First-principles data

When Sn at the Zn position (SnZn) in MgZn7Se8 (F-43m, #216) (ordered alloy, Wyckoff position 4b, coordinated by 4 Se at an average distance of 2.47 Å) is calculated with r2SCAN with HSE06 band edges (remark: such peaks were too low in GaN), the PL band maximum ħω_max for radiative capture of a CBM electron in charge state +2 is 0.83 eV.